DFT results

tetragonal BeInAlSe₄ in I-4 by PET-OMat-S (machine-learned potential) -> bulk modulus K 39 GPa